DFT results

Q: What does LDA on r2SCAN+rVV10 geometries give for a slab model of the monoclinic HfO₂ (001) surface (P21/c, free-standing, 6 cation layers) (2×1 cell, bare, doped with 1 N for O and 1 F for O per 53 Å² cell, dopants in the outermost cation layer) (remark: the same calculation in r2SCAN+rVV10 missed its lab check)?
A: The segregation energy from the film's middle (negative if favorable) is -0.928 eV per N.

Q: What does r2SCAN on r2SCAN+rVV10 geometries give for a slab model of the monoclinic Hf₀.₅Zr₀.₅O₂ (1̄11) surface (P21/c, free-standing, 6 cation layers) (Hf and Zr in alternate planes, bare, doped with 1 N for O and 1 F for O per 44 Å² cell, dopants in the outermost cation layer) (remark: the same calculation in r2SCAN+rVV10 missed its lab check)?
A: The segregation energy from the film's middle (negative if favorable) is -0.692 eV per N.

Task: estimate the r2SCAN+rVV10 result for a slab model of the monoclinic ZrO₂ (1̄11) surface (P21/c, free-standing, 6 cation layers) (bare, doped with 1 N for O and 1 F for O per 44 Å² cell, dopants in the second cation layer) (remark: this method missed its lab check).
Answer: segregation energy from the film's middle (negative if favorable) -0.109 eV per N

Task: estimate the PBEsol on r2SCAN+rVV10 geometries result for a free-standing (0001) film of 6 cation layers cut from hexagonal (P-3m1) La2O3 (indexed on a 3.9 × 3.9 × 6.1 Å cell, 2×2 cell, bare, doped with 2 N for O and 1 O vacancy per 53 Å² cell, dopants in the outermost cation layer) (remark: the same calculation in r2SCAN+rVV10 missed its lab check).
Answer: segregation energy from the film's middle (negative if favorable) -0.258 eV per N